Simulation summary

Calculations on amorphous In83Zn17 oxide with r2SCAN+rVV10 (remark: a learned potential made the glass) yield a density of 6.691 g/cm³, a Young's modulus of 109 GPa, a mean coordination of the cations of 5.37, a mean bond length of 2.135 Å and a formation energy of -1.74 eV/atom.